DFT results

formula; case; theory; remark; energy of molecular adsorption, with negative values meaning bound [eV]
β-Si3N4(0001) with 6.0 OH/nm² and 6.0 NH/nm²; "tricarbonyl(trimethylenemethane)ruthenium adsorbed on a full inhibitor layer of bis(dimethylamino)dimethylsilane (bound by SiMe2(NMe2)2 + H* → SiC4H12N* + C2H7N; 2.0 per nm²), less one molecule per cell,, surface cell area 1.50 nm²"; optB88-vdW//r2SCAN+rVV10; "not checked against measurements; the slab has a lower form"; -0.92
TiN(111), with a full layer of O in the places of the next N, and H on one O in three, carrying the product of O-H* + MoO2Cl2 → O-MoO2Cl* + HCl; H2 adsorbed, surface cell area 0.93 nm²; optB88-vdW//r2SCAN+rVV10; "not checked against measurements; includes a surface proton's move"; 0.14
non-crystalline SiO2 with 4.1 surface OH groups per square nanometer; "MoCl5 adsorbed on a full inhibitor layer of acetic acid (bound by AcOH + OH* → C2H3O2* + H2O; 3.4 per nm²), less one molecule per cell,, surface cell area 1.45 nm²"; HSE06-D3(BJ)//r2SCAN+rVV10; "not checked against measurements; one patch of a glass that a learned potential made; the slab has a lower form"; -1.10
bare W(110); "MoOCl4 adsorbed on a full inhibitor layer of pyridine (bound by pyridine → C5H4N* + ½ H2; 4.7 per nm²), less one molecule per cell,, 1.48 nm² cell"; r2SCAN+rVV10; "not checked against measurements; the inhibitors move aside, over an unknown barrier"; -3.50